First-principles data

Q: What does WC give for RuTiHf2 (space group No. 123)?
A: The electronic density of states near the Fermi level (within about 0.4 eV) is 1.157 states/eV per atom.

Task: estimate the HSE06 result for Sr2Ag3GaAl4 (space group P-4m2).
Answer: electronic density of states near the Fermi level (within about 0.4 eV) 0.384 states/eV per atom

Task: estimate the r2SCAN+SOC result for the neutral Nb vacancy in Mo2NbHfN4 (space group No. 156) (32-atom supercell).
Answer: electronic density of states near the Fermi level (within about 0.4 eV) 0.461 states/eV per atom

Task: estimate the r2SCAN result for substitutional Ge on the Ni site in CuAl2-type NiTa2 (space group No. 140) (25% Ge doping).
Answer: electronic density of states near the Fermi level (within about 0.4 eV) 0.739 states/eV per atom

Q: What does BEEF-vdW give for a neutral W antisite on the Mo site in MoW2Ta (space group No. 44) (36-atom supercell)?
A: The electronic density of states near the Fermi level (within about 0.4 eV) is 0.429 states/eV per atom.

Q: What does r2SCAN give for the neutral N vacancy (next to 3 Ti and 3 Zr) in TiZrN2 (space group No. 164) (32-atom supercell)?
A: The electronic density of states near the Fermi level (within about 0.4 eV) is 0.376 states/eV per atom.

Task: estimate the r2SCAN+SOC result for Pt9TaHf2 (space group No. 123).
Answer: electronic density of states near the Fermi level (within about 0.4 eV) 0.555 states/eV per atom

Q: What does PBEsol give for a neutral Hf vacancy (site 2 of 3) in Hf5NbRu6 (space group Immm) (24-atom cell)?
A: The electronic density of states near the Fermi level (within about 0.4 eV) is 0.311 states/eV per atom.

Q: What does r2SCAN give for Pd7Rh (space group No. 225)?
A: The electronic density of states near the Fermi level (within about 0.4 eV) is 1.648 states/eV per atom.

Q: What does optB86b-vdW give for substitutional Hg on the Al site (6-fold site) in Al7Mg2Ba3 (space group No. 166) (sublattice concentration 1/28)?
A: The electronic density of states near the Fermi level (within about 0.4 eV) is 0.478 states/eV per atom.

Task: estimate the HSE06 result for Al6Pt4Ca (space group No. 187).
Answer: electronic density of states near the Fermi level (within about 0.4 eV) 0.296 states/eV per atom

Q: What does LDA give for PdTi2ZrSi4 (space group No. 6)?
A: The electronic density of states near the Fermi level (within about 0.4 eV) is 0.515 states/eV per atom.